DFT results

ordered Hf0.5Ti0.5O2 in No. 12; r²SCAN (remark: without LO-TO splitting); top optical phonon: 817 cm⁻¹